* α-Al₂O₃, Cl_O-V_Al complex, charge +1, spin 1/2, about C1 symmetry, nucleus: Al with 6 O at 1.81 to 2.01 Å, 1.92 Å from the atom with the most spin: hybrid DFT (HSE06) (remark: the ground state is unsure; the isotropic part lacks core polarization) isotropic component of the aluminum-27 hyperfine interaction -17.3 MHz, axial hyperfine coupling constant b of ²⁷Al with A∥ = a + 2b 0.93 MHz
* 2H-AlN, Si_N defect, charge +1, spin 1, about Cs symmetry, nucleus: Al with 4 N at 1.86 to 2.27 Å and 1 Si at 2.41 Å, 2.41 Å from the atom with the most spin: DD-PBE0 on HSE06 geometries (remark: the isotropic part lacks core polarization) isotropic component of the aluminum-27 hyperfine interaction -7.09 MHz, axial hyperfine coupling constant b of ²⁷Al with A∥ = a + 2b 7.06 MHz